{"formula": "CsRu(PO4)2", "sg": "P-3", "xc": "r2SCANh", "formation energy [eV per atom]": -2.0}
{"formula": "Tl2NiCoCl6", "sg": "P21/c", "xc": "r2SCAN+U+rVV10", "calculated band gap [eV]": 2.5}
{"formula": "ThPt2Cu", "sg": "P63/mmc", "xc": "r²SCAN", "volume [Å³ per atom]": 19}
{"formula": "NaMn4O8", "sg": "C2/m", "case": "element: Na", "xc": "r²SCAN", "mean binding energy of the Na [eV per atom]": 3.40, "mean voltage for removing all the Na [V]": 3.40, "swelling with the Na, against the emptied crystal [%]": 4.6, "energy above rivals with all the Na removed [meV per atom]": 133, "mean voltage of taking out all its Na [V]": 3.40}
{"formula": "La3Mn2Fe2Si4", "sg": "I-4m2", "xc": "r²SCAN", "largest atomic moment [μB]": 3.44, "magnetisation [T]": 0.14, "size of the spin polarisation at Fermi level [%]": 7}
{"formula": "MnO", "sg": "P63/mmc", "xc": "r²SCAN", "density [g/cm³]": 5.47, "energy above competing phases [meV/atom]": 50, "cohesive energy [eV/atom]": 4.89, "expt.": "MnO (cubic, Fm-3m): density = 5.37 g/cm³ (298 K); MnO (rock-salt, Fm-3m): cohesive energy = 4.75 eV per atom"}
{"formula": "chalcopyrite CuGaS2", "sg": "I-42d", "xc": "r2SCAN+rVV10, under hydrostatic pressure", "bulk modulus under hydrostatic pressure [GPa]": 90}
{"formula": "Cs2CrZrN4", "sg": "I-4", "xc": "GGA-PBE", "volume [Å³ per atom]": 21}
{"formula": "hexagonal GeSb4Te7", "sg": "P-3m1", "xc": "HSE", "calculated band gap [eV]": 0.5, "expt.": "GeSb4Te7 (amorphous): optical gap = 0.5 eV (film, optical transmission)"}
{"formula": "Na2ZnH4", "sg": "Pmn21", "xc": "r²SCAN", "net magnetic moment [μB per atom]": 0.0}
{"formula": "PdSCl", "sg": "C2/m", "xc": "r2SCAN+rVV10", "density [g/cm³]": 4.55, "energy above competing phases [meV/atom]": 18, "cohesive energy [eV/atom]": 3.48}
{"formula": "CsRbO", "sg": "Pnma", "xc": "HSE", "calculated band gap [eV]": 2.4}
{"formula": "Hg3Se2Br2", "sg": "I213", "xc": "r2SCAN+D4", "net magnetic moment [μB per atom]": 0.0}
{"formula": "Y2ZnGe", "sg": "I-4m2", "xc": "BEEF-vdW", "calculated band gap [eV]": 0.0}
{"formula": "Mn2Sb3O10", "sg": "C2/m", "xc": "r2SCAN+rVV10", "density [g/cm³]": 6.08, "energy above competing phases [meV/atom]": 78, "cohesive energy [eV/atom]": 4.64}
{"formula": "KHSeO4", "sg": "P21/c", "xc": "r2SCAN+rVV10", "volume [Å³ per atom]": 14}